Computed values

Formula & Space group & Theory & Remark & Direct absorption onset at α = 1 μm⁻¹ [eV] & Calculated onset–gap separation (E_onset − E_gap) [eV] & Direct absorption onset at α = 10 μm⁻¹ [eV] & α_direct at λ = 589 nm [per μm] & Maximum theoretical PV efficiency for a 0.5-micrometer-thick absorber (direct absorption only) [%] \\
\hline
thulium formate & R3m & r2SCAN shifted to the HSE06 gap & 4f levels left out & 6.06 & 0.26 & 6.97 & 0.00 & 0.0 \\
K2Zn2O3 & C2/m & r2SCAN shifted to the HSE06 gap & - & 3.15 & 0.05 & 4.14 & 0.00 & 3.0 \\
ZnNiF4 & C2/c & r2SCAN+U shifted to the HSE06 gap & - & 6.19 & 0.38 & 6.60 & 0.00 & 0.0 \\
KW2O5(AsO4) & P212121 & r2SCAN shifted to the HSE06 gap & - & 4.00 & 0.53 & 4.51 & 0.00 & 0.3 \\
KNaLi2(SO4)2 & P212121 & r2SCAN shifted to the HSE06 gap & - & 8.67 & 1.32 & 9.49 & 0.00 & 0.0 \\
CoAuF6 & P-1 & r2SCAN+U+rVV10 shifted to the HSE06 gap & - & 3.65 & 0.31 & 3.91 & 0.00 & 0.8 \\
K4Na2Pd(HIO6)2·8H2O & P-1 & r2SCAN shifted to the HSE06 gap & - & 4.38 & 0.51 & 5.45 & 0.00 & 0.0 \\
C10H3Cl6NO & P21 & r2SCAN+rVV10 shifted to the HSE06 gap & - & 4.28 & 0.33 & 4.65 & 0.00 & 0.0 \\
TlNdP2S7 & P21/c & r2SCAN+rVV10 shifted to the HSE06 gap & 4f levels left out & 3.60 & 0.25 & 3.94 & 0.00 & 1.0 \\
Tm2MoO6 & C2/c & r2SCAN shifted to the HSE06 gap & 4f levels left out & 3.91 & 0.64 & 4.32 & 0.00 & 0.4 \\
C8H12FN7O3 & P-1 & r2SCAN+rVV10 shifted to the HSE06 gap & - & 4.14 & 0.05 & 4.67 & 0.00 & 0.0 \\
sodium yttrium fluoride & P4/mmm & r2SCAN shifted to the HSE06 gap & - & 9.96 & 0.76 & 10.19 & 0.00 & 0.0 \\